DFT results

Formula, Symmetry, Case, Theory, Crystal cohesive energy [eV atom⁻¹], lab value
cotunnite (PbCl2), Pnma, on the r2SCAN+rVV10 structure, diffusion Monte Carlo, 3.37, cohesive energy = 2.7 eV per atom
K2Mg(CO3)2, R-3m, -, r²SCAN, 5.30, -
monoclinic BiMnO₃, C2/c, -, r²SCAN+rVV10, 4.66, -
rhombohedral B₉BaLiO₁₅, R3̄c, -, r²SCAN, 6.63, -
Pd2In3, P-3m1, -, r²SCAN+rVV10, 3.92, -
magnesite (CMgO₃), -, on the r2SCAN structure, diffusion Monte Carlo, 5.71, "cohesive energy = 2707.7 kJ/mol (298.15 K, atomisation enthalpy at 298 K)"
monoclinic AsCu₄KS₄, P2₁, -, r²SCAN, 3.57, -
tetragonal FeGa₃, P4₂/mnm, -, r²SCAN, 3.39, -
CsPbI2Br, Pnma, -, r²SCAN+rVV10, 2.93, -
cubic BaO₃Ti, -, on the r2SCAN structure, RPA, 6.11, -
monoclinic B₃Ba₆S₁₂Sb, P2₁/c, -, r²SCAN+rVV10, 4.94, -
hexagonal Mn₂Mo₃O₈, P6₃mc, -, r²SCAN, 5.63, -
chalcopyrite AgInS2, I-42d, -, r²SCAN+rVV10, 3.55, -
monoclinic H₃O₄P, P2₁/c, on the r2SCAN+rVV10 structure, diffusion Monte Carlo, 4.32, "cohesive energy = 3243.3 kJ/mol, or 4.2018 eV per atom (enthalpy of atomisation at 298.15 K)"
A15 SiV₃, -, -, r²SCAN, 5.16, -
Laves phase Bi₂Rb, -, -, r²SCAN, 2.13, -
ZnBr2, I41/acd, -, r²SCAN, 2.42, cohesive energy = 2.36 eV per atom (heats of formation)
Ni3Si, Pm-3m, -, r²SCAN+rVV10, 5.34, -
sulvanite Cu₃NbSe₄, -, -, r²SCAN, 4.14, -
monoclinic O₁₃V₆, C2/m, -, r²SCAN+rVV10, 6.14, -
half-Heusler PtSnTi, F4̄3m, -, r²SCAN, 5.45, -
delafossite AlCuO₂, R3̄m, -, r²SCAN+rVV10, 5.72, -
tetragonal Ag₂Sc, I4/mmm, -, r²SCAN+rVV10, 3.81, -
rhombohedral Al₂Li₃, R3̄m, on the r2SCAN structure, RPA, 2.36, -
beta-GeS₂, -, -, r²SCAN, 3.64, GeS2 (phase not stated): cohesive energy = 3.63 eV per atom (heats of formation)
SrB4O7, Pmn21, on the r2SCAN structure, diffusion Monte Carlo, 6.67, -
tetragonal spinel Mn₃O₄, -, -, r²SCAN+rVV10, 5.24, cohesive energy = 3226.6 kJ/mol (298 K)
potassium blue bronze (K₃Mo₁₀O₃₀), -, -, r²SCAN+rVV10, 5.63, -
spinel Cr₂HgS₄, -, -, r²SCAN+rVV10, 3.80, -
triclinic Ag₆Mo₁₀O₃₃, P1̄, -, r²SCAN+rVV10, 5.29, -
RuO2, P42/mnm, -, r²SCAN, 5.17, cohesive energy = 5.02 eV per atom (heats of formation)
rhombohedral F₃In, R3̄c, -, r²SCAN+rVV10, 4.16, cohesive energy = 4.31 eV per atom (heats of formation)